DFT results

Formula	Space group	System	Functional	Remark	Result
glassy TiSi2O6	-	reaction Ti-O + NH3 → Ti-NH2 + H-O of one molecule with one Ti-O bond, scissile bond 1.82 Å, one site picked for a low-lying TS, Ti reaction center bound to 6 O, departing O bound to 1 Si and 1 Ti at 140° from the scissile bond	transition-state theory on r2SCAN+rVV10	not checked against measurements; a learned potential made the glass; other bonds change too; may be several orders of magnitude too high; the search is unsure in glasses with a metal; includes the molecule's move from another atom, where it may react more easily; the attacked bond doesn't fully break; no tunnelling or back reaction	log10(k/s⁻¹) at 25 °C, with the molecule already next to the bond -5.2
N on Si's site near the interface of pseudomorphic Si0.5Ge0.5 on Si(001)	-	depth in Si = 3.1 Å, relative to interface 1	r²SCAN	one site in one model; one charge is only metastable; the same calculation in HSE06 missed its lab check	ε(+1/0) − E_VBM, Si0.5Ge0.5 -0.32 eV
C1 Mo2	Pbcn, No. 60	Ga diffusion via vacancies, on the Mo site, paired with a V_Mo, axes a < c < b	optB86b-vdW on r2SCAN geometries	the same calculation in r2SCAN missed its lab check	activation energy of diffusion at a fixed vacancy concentration 2.47 eV
β-Ga2O3	C2/m	Hf on Ga's site next to a vacancy of Ga, on the Ga site with 4 O neighbours at a mean 1.84 Å and the Ga site with 4 O neighbours at a mean 1.84 Å, net spin 1 μB at charge -1 and 0 μB at charge -2, in a metastable form at charge -1	r²SCAN	it has rearranged away from the named sites; one charge is never the lowest (negative U); from an extrapolated curve; such barriers missed their lab check, and real ones can be far lower	electron capture barrier from Marcus theory (initial charge state -1) 0.64 eV